Computed values

ordered Hf₀.₅Ti₀.₅O₂ (100) (P4̄2₁m), 4.8-Å-thick slab by SevenNet-0 (machine-learned potential) → surface energy σ 0.8 J/m^2
In₂Ni (I4/mcm), platinum incorporated on the nickel sublattice (PtNi), substituted fraction x = 1/8 by DFT (PBEsol) → electronic DOS in a window of about ±0.4 eV centered on the Fermi energy 0.479 states/eV per atom
AlBNP (010) (Cm), 7.7-Å-thick slab by PBE+D3(BJ) (remark: doubtful: it includes the strain energy of another functional's geometry) → surface energy σ 1.0 J/m^2
Si₂GeC (P4̄m2) by r2SCAN meta-GGA → electronic DOS in a window of about ±0.4 eV centered on the Fermi energy 0.156 states/eV per atom